First-principles data

r2SCAN+rVV10 gives SiF4 adsorbed on fluorinated monoclinic HfO2(-111), with 18.3 F per nm² (coverage 0.76 per nm², intact) (remark: the surface is metastable, as it has a lower form) a net Bader charge on the adsorbate of 0.01 e and a vacuum level shift on adsorption of -0.22 eV.